Relaxed structures from a DFT study of the reaction C4H9S* → C4H8 + S* + H* at a full inhibitor layer of butanethiol (bound by BuSH + F* → C4H9S* + HF; 4.2 per nm²) on amorphous HfO2 with 6.7 F per nm²

They can include metastable forms and reference structures, such as a clean host or a free molecule. Learned potentials proposed many of the starting structures, and made any amorphous part.

A slab (C20F3H51Hf28O55S5), relaxed in r2SCAN+rVV10 with the first 49 atoms held:
162
Lattice="11.0452 0 0 -0.3012 10.8186 0 0 0 32.5" pbc="T T F"
H 3.936 6.808 6
O 4.147 7.473 6.655
H 0.503 1.544 7.021
H 2.618 3.776 7.005
O 1.034 0.885 7.479
O 1.971 3.436 7.627
H 6.892 8.544 7.691
O 1.544 9.102 7.869
O 9.528 8.735 8.066
Hf 3.057 7.979 8.209
H 4.377 10.627 8.22
O 2.018 6.307 8.3
O 4.565 9.685 8.312
O 6.901 8.257 8.61
Hf -0.088 9.996 8.559
O 10.165 4.413 8.75
Hf 2.333 1.742 8.914
O 4.261 1.958 8.916
Hf 1.026 4.792 8.981
H 6.879 6.044 8.958
O 9.872 0.572 9.287
O 6.962 5.309 9.578
O 7.571 2.533 9.751
Hf 8.725 8.243 9.782
O 1.72 0.124 9.932
Hf 5.617 9.168 10.042
O 1.548 3.061 10.13
Hf 8.717 4.309 10.109
O 3.958 7.954 10.117
Hf 5.618 2.347 10.356
O 9.403 6.454 10.389
O 10.53 9.066 10.431
O 5.564 0.263 10.567
Hf 8.797 1.012 10.78
O 7.66 9.826 10.836
O 0.983 5.385 10.872
O 5.046 4.194 10.951
O 6.887 7.56 10.973
O 9.74 2.813 11.216
Hf 6.206 5.764 11.69
O 1.466 8.172 11.661
Hf 0.733 10.249 11.7
Hf -0.152 6.857 11.828
Hf 0.517 3.438 11.92
O 7.726 4.499 11.956
O 4.279 2.079 12.061
O 6.846 1.814 12.203
Hf 3.387 7.977 12.179
O 5.192 9.052 12.168
O 9.968 0.192 12.256
O 1.007 1.501 12.352
O 4.172 6.145 12.353
O 10.274 5.039 12.597
O 2.795 10.191 12.583
Hf 5.133 0.311 12.673
Hf 7.363 8.697 12.749
Hf 4.031 3.964 12.796
O 9.388 8.113 12.806
O 2.05 4.142 13.2
O 6.802 6.855 13.417
O 6.666 10.442 13.529
Hf 7.384 3.183 13.596
O 5.776 4.387 13.619
O 0.415 9.902 13.711
O 0.396 6.838 13.915
Hf 10.763 1.075 13.983
O -0.031 3.151 14.203
O 8.836 1.797 14.299
O 2.984 8.084 14.251
O 3.8 2.799 14.545
O 4.407 0.137 14.634
Hf 10.279 5.13 14.577
Hf 10.126 8.604 14.747
O 8.28 4.745 14.797
Hf 2.196 10.074 14.757
O 7.864 8.685 14.938
O 6.448 1.888 14.989
O 1.54 1.19 15.054
Hf 1.918 3.305 15.119
Hf 7.875 0.239 15.151
Hf 7.489 6.63 15.29
O 9.566 10.523 15.339
Hf 1.918 6.816 15.389
O 3.337 5.244 15.517
O 9.494 6.821 15.596
O 0.832 5.011 15.824
O 0.893 8.587 15.812
Hf 4.669 1.67 15.944
F 5.464 6.991 15.937
H 10.363 3.025 16.679
F 5.338 3.513 16.818
F 2.899 2.709 16.871
Hf 4.572 5.387 17.052
H 8.043 3.727 17.176
S 3.147 10.546 17.171
S 6.761 0.456 17.413
H 0.191 1.841 17.649
H 9.475 1.824 17.602
C 10.352 2.477 17.626
H 5.488 9.082 17.602
H 0.109 10.611 17.57
H 9.948 5.277 17.739
S 7.085 5.841 17.735
S 2.934 7.254 17.763
C 8.052 4.331 18.084
H 7.188 9.101 18.124
C 6.231 9.624 18.188
H 0.814 9.216 18.326
H 0.629 7.125 18.375
C 2.302 0.175 18.521
H 2.183 1.26 18.507
C 9.464 4.683 18.523
C 0.66 10.288 18.458
C 10.312 3.444 18.805
H 1.481 5.629 18.813
C 1.536 6.717 18.832
H 8.916 10.501 18.811
H 7.524 3.779 18.862
H 5.409 2.755 18.973
H 0.284 3.766 19.051
S 3.905 4.637 19.322
H 9.496 8.914 19.325
H 9.42 5.322 19.41
H 2.521 10.726 19.446
C 5.784 9.754 19.632
C 9.473 9.976 19.592
H 9.928 2.927 19.692
H 5.031 7.738 19.739
H 4.812 10.262 19.655
C -0.165 10.541 19.715
C 4.885 3.177 19.832
H 0.084 0.798 19.916
H 4.181 2.419 20.187
C 1.72 7.238 20.246
H 1.845 8.326 20.221
H 6.484 10.397 20.175
H 7.273 1.998 20.338
H 6.666 7.921 20.331
C 5.68 8.399 20.322
H 8.911 10.072 20.524
H 6.474 4.398 20.599
H 0.346 10.096 20.577
H 2.643 6.82 20.659
H 10.663 7.282 20.711
C 5.884 3.533 20.924
H 0.422 5.783 21.15
C 0.541 6.873 21.139
C 6.814 2.371 21.262
H 6.225 1.537 21.659
C 5.144 8.515 21.742
H 4.147 8.965 21.746
H 5.348 3.861 21.821
H 8.51 3.58 21.858
H 5.068 7.535 22.217
C 7.899 2.763 22.254
H 5.792 9.142 22.361
H 8.565 1.926 22.476
C 0.723 7.388 22.56
H 0.826 8.476 22.57
H 1.623 6.968 23.013
H 7.467 3.106 23.197
H -0.126 7.129 23.194

A slab (C16F3H43Hf28O55S5), relaxed in r2SCAN+rVV10 with the first 49 atoms held:
150
Lattice="11.0452 0 0 -0.3012 10.8186 0 0 0 32.5" pbc="T T F"
H 3.936 6.808 6
O 4.147 7.473 6.655
H 0.503 1.544 7.021
H 2.618 3.776 7.005
O 1.034 0.885 7.479
O 1.971 3.436 7.627
H 6.892 8.544 7.691
O 1.544 9.102 7.869
O 9.528 8.735 8.066
Hf 3.057 7.979 8.209
H 4.377 10.627 8.22
O 2.018 6.307 8.3
O 4.565 9.685 8.312
O 6.901 8.257 8.61
Hf -0.088 9.996 8.559
O 10.165 4.413 8.75
Hf 2.333 1.742 8.914
O 4.261 1.958 8.916
Hf 1.026 4.792 8.981
H 6.879 6.044 8.958
O 9.872 0.572 9.287
O 6.962 5.309 9.578
O 7.571 2.533 9.751
Hf 8.725 8.243 9.782
O 1.72 0.124 9.932
Hf 5.617 9.168 10.042
O 1.548 3.061 10.13
Hf 8.717 4.309 10.109
O 3.958 7.954 10.117
Hf 5.618 2.347 10.356
O 9.403 6.454 10.389
O 10.53 9.066 10.431
O 5.564 0.263 10.567
Hf 8.797 1.012 10.78
O 7.66 9.826 10.836
O 0.983 5.385 10.872
O 5.046 4.194 10.951
O 6.887 7.56 10.973
O 9.74 2.813 11.216
Hf 6.206 5.764 11.69
O 1.466 8.172 11.661
Hf 0.733 10.249 11.7
Hf -0.152 6.857 11.828
Hf 0.517 3.438 11.92
O 7.726 4.499 11.956
O 4.279 2.079 12.061
O 6.846 1.814 12.203
Hf 3.387 7.977 12.179
O 5.192 9.052 12.168
O 9.966 0.176 12.258
O 0.994 1.497 12.338
O 4.168 6.147 12.367
O 2.812 10.195 12.528
Hf 5.151 0.322 12.638
O 10.293 5.06 12.612
Hf 7.33 8.697 12.747
Hf 4.035 3.952 12.82
O 9.366 8.107 12.783
O 2.051 4.142 13.2
O 6.782 6.851 13.42
O 6.666 10.445 13.537
Hf 7.372 3.172 13.615
O 5.781 4.395 13.632
O 0.432 9.868 13.746
Hf 10.75 1.063 13.977
O 0.39 6.891 13.963
O -0.054 3.151 14.193
O 8.829 1.795 14.302
O 2.939 8.121 14.257
O 4.42 0.231 14.534
O 3.803 2.805 14.575
Hf 10.295 5.135 14.59
Hf 10.033 8.6 14.692
Hf 2.293 10.154 14.738
O 8.295 4.736 14.779
O 7.86 8.661 14.912
O 1.533 1.217 14.986
O 6.455 1.898 15.038
Hf 1.912 3.254 15.109
Hf 7.841 0.265 15.167
Hf 7.477 6.589 15.283
O 9.539 10.511 15.331
Hf 2.004 6.732 15.372
O 3.414 5.29 15.479
O 9.471 6.822 15.6
O 0.864 5.002 15.81
Hf 4.622 1.602 16.013
F 5.51 7.004 16.035
O 0.814 8.55 15.959
H 0.954 8.946 16.833
H 9.891 2.164 16.917
F 2.859 2.773 16.879
F 5.282 3.456 16.885
H 8.129 3.61 16.979
Hf 4.606 5.351 17.082
S 2.964 10.575 17.097
H 0.345 3.027 17.315
S 6.696 0.428 17.428
H 5.371 9.093 17.62
C 10.641 2.328 17.698
S 7.136 5.661 17.695
S 2.877 7.209 17.74
H 0.101 1.38 17.886
C 7.997 4.068 17.96
H 9.967 4.926 18.134
H 7.077 9.062 18.144
H 0.53 6.934 18.173
C 6.131 9.607 18.21
H 7.321 3.433 18.532
C 9.31 4.256 18.702
H 1.452 5.528 18.742
C 1.426 6.617 18.717
C 10.024 2.926 18.956
H 5.264 2.718 19.086
H 9.319 2.215 19.4
S 3.933 4.736 19.37
H 10.815 3.085 19.695
H 9.106 4.758 19.652
H 4.9 7.741 19.722
C 5.683 9.745 19.653
H 4.72 10.268 19.669
C 4.854 3.259 19.94
H 1.453 8.304 20.049
C 1.444 7.21 20.114
H 6.395 10.366 20.207
H 6.526 7.888 20.349
C 5.548 8.383 20.326
H 7.185 1.937 20.43
H 4.124 2.6 20.416
H 10.363 7.028 20.401
H 6.606 4.391 20.456
H 2.369 6.911 20.616
C 5.96 3.634 20.915
C 0.239 6.741 20.922
H 0.241 5.646 20.965
C 6.794 2.426 21.33
C 4.982 8.483 21.735
H 3.992 8.947 21.723
H 6.147 1.685 21.814
H 8.611 3.52 21.777
H 5.522 4.11 21.799
H 4.883 7.496 22.19
C 7.942 2.801 22.257
C 0.235 7.312 22.333
H 0.214 8.404 22.312
H 5.623 9.09 22.379
H 8.537 1.929 22.536
H 1.133 7.009 22.876
H 10.413 6.971 22.9
H 7.57 3.26 23.175
